Calculated properties

Formula & Symmetry & Case & measured & Method & Remark & Result \\
\hline
C3H9IGe & P21/m & - & - & SG4 & - & theoretical minimum direct energy gap 4.007 eV \\
MgSc2GeN4 & I-42m & uniaxial ε_[100] = -1.5%, ε⊥ = 0 & - & HSE & - & theoretical minimum direct energy gap 4.389 eV; E_strained − E_unstrained 1.935 meV/atom; axial stress under uniaxial loading (tensile positive) -3.007 GPa \\
ZrPt2SSe5 & P3m1 & - & - & N12-SX & - & theoretical minimum direct energy gap 1.477 eV \\
COSe & R3m & same cell size and shape as COS & - & HSE06+D3 & - & theoretical minimum direct energy gap 5.292 eV \\
C12H14Cl4N4O2Pt & P-1 & at 4.5 GPa & - & MVS & - & theoretical minimum direct energy gap 1.962 eV \\
Rb2TiWN4 & I-4 & - & - & GGA-PBEsol & - & theoretical minimum direct energy gap 1.886 eV \\
Sc2GeO5 & C2/c & uniaxial ε_[010] = +2%, ε⊥ = 0 & - & HSE & - & theoretical minimum direct energy gap 6.048 eV \\
Lu6UO12 & R-3 & - & - & HSE & - & theoretical minimum direct energy gap 3.673 eV \\
Hf2Sn3S4Se6 & P3m1 & under biaxial strain of +0.75% in the (0001) plane & - & HSE06+D3(BJ) & - & theoretical minimum direct energy gap 1.801 eV \\
Al6Te2Se3S & P3m1 & under biaxial strain of +1% in the (0001) plane & - & TM & - & theoretical minimum direct energy gap 1.743 eV \\
MgSiO3 post-perovskite & Cmcm & - & MgSiO3 (enstatite, Pbca): band gap = 8.8 eV (300 K, normal-incidence specular reflectance) & MGGAC & - & theoretical minimum direct energy gap 6.585 eV \\
BaSrAg2Sb2 & P-3m1 & - & - & GW (G0W0 from r²SCAN) & - & theoretical minimum direct energy gap 0.952 eV \\
Cs2PdIClBr2 & Pm & - & - & HSE & - & theoretical minimum direct energy gap 2.583 eV; Hill shear modulus 4.93 GPa; Hill Young's modulus EH 12.31 GPa; Voigt-Reuss-Hill Poisson ratio ν_VRH 0.249; longitudinal wave velocity of the polycrystalline aggregate 1.990 km s⁻¹; polycrystalline transverse sound velocity 1.150 km s⁻¹ \\
Au2HgSnS2Te2 & Fmm2 & - & - & r²SCAN & doubtful: the gap is so narrow that the bands may be crossed or inverted & theoretical minimum direct energy gap 0.050 eV \\
ZrS3 & Cmcm & at 4.5 GPa & ZrS3 (ZrSe3 type, P21/m) at ambient pressure: smallest direct gap = 2.57 eV (single crystal, E perpendicular to b, optical absorption) & rev-vdW-DF2 & - & theoretical minimum direct energy gap 0.697 eV \\
C6H10Br2HgN2S4 & P-1 & at p = 6 GPa & - & SCAN+rVV10 & - & theoretical minimum direct energy gap 2.944 eV \\